crystal; symmetry; method; remark; ΔHf [eV atom⁻¹]
B2 FeCo; Pm-3m; PET-OMat-S (machine-learned potential); -; -0.1
SnTiZrSiO8; I-4m2; GGA-PBEsol; doubtful: it includes the strain energy of another functional's geometry; -2.5
PbSn4SeTe4; I4/mmm; GGA-PBE; doubtful: it includes the strain energy of another functional's geometry; -0.3
SnAlMg6; P-6m2; revPBE+D3(BJ); -; -0.1